RPBE gives MnAg7As4 in P-42m (under an applied pressure of 1 GPa) a density of states within about 0.4 eV of the Fermi energy of 0.333 states/eV per atom, a spin polarisation near the Fermi level of 20.56 % and a largest local spin magnetic moment μ_spin of 3.435 μB.

GGA-PBEsol gives ordered Hf0.5Zr0.5Si2 in P2/c a density of states within about 0.4 eV of the Fermi energy of 0.328 states/eV per atom.

PBE+D3(BJ) gives NbSSe in P-6m2 (remark: doubtful) a density of states within about 0.4 eV of the Fermi energy of 0.692 states/eV per atom.

PBE+D2 predicts that In3N2Sb in P3m1 has a density of states within about 0.4 eV of the Fermi energy of 0.239 states/eV per atom.

r²SCAN predicts that beta-elemental tin in I41/amd has a density of states within about 0.4 eV of the Fermi energy of 0.446 states/eV per atom.

GGA-PBE gives Ti5Mo2C3N4 in Cm a density of states within about 0.4 eV of the Fermi energy of 0.411 states/eV per atom.

GGA-PBEsol predicts that TaTi2HfO8 in Imm2 has a density of states within about 0.4 eV of the Fermi energy of 0.426 states/eV per atom, a spin polarisation near the Fermi level of 45.82 % and a largest local spin magnetic moment μ_spin of 0.418 μB.

BLYP gives Sn6Cu5Au in C2/m (+1.5% (010) biaxial strain) a density of states within about 0.4 eV of the Fermi energy of 0.387 states/eV per atom.

r²SCAN predicts that ordered Hf1.5Ti0.5NbN3 in P-3m1 ((0001) plane strained biaxially by +1.5%, remaining dimensions unchanged) has a density of states within about 0.4 eV of the Fermi energy of 0.362 states/eV per atom, a strain-induced change in total energy of 9.696 meV atom⁻¹ and a mean biaxial stress (tension positive) of 9.487 GPa.

GGA-PBEsol gives Ir5Ni3Ge4 in Pmm2 a density of states within about 0.4 eV of the Fermi energy of 0.581 states/eV per atom.

GGA-PBE gives ScBSb2 in Amm2 a density of states within about 0.4 eV of the Fermi energy of 0.508 states/eV per atom.

LDA gives Mo2WN3 in P-6m2 (-2% (11-20) biaxial strain) a density of states within about 0.4 eV of the Fermi energy of 0.449 states/eV per atom.

r²SCAN predicts that VMoGe4 in Pmc21 has a density of states within about 0.4 eV of the Fermi energy of 0.434 states/eV per atom.

GGA-PBE predicts that MoHfN2 in P-6 (+3% uniaxial strain parallel to [0001]) has a density of states within about 0.4 eV of the Fermi energy of 0.210 states/eV per atom, a strain-induced change in total energy of 15.39 meV atom⁻¹ and a σ (uniaxial, tension positive) of 13.65 GPa.

rSCAN predicts that Sn2PdAu in P-31m (under an applied pressure of 6 GPa) (remark: doubtful) has a density of states within about 0.4 eV of the Fermi energy of 0.305 states/eV per atom.

SCAN predicts that PtNi7Si8 in Cm has a density of states within about 0.4 eV of the Fermi energy of 0.278 states/eV per atom.